{"compound": "Hg6S2Se3Te", "space_group": "No. 115", "system": "neutral mercury monovacancy (site 2 of 3), 24-atom cell", "method": "PBE0", "calculated widest DOS gap near the Fermi level E_F [eV]": 1.145, "calculated occupied-unoccupied gap [eV]": 1.145}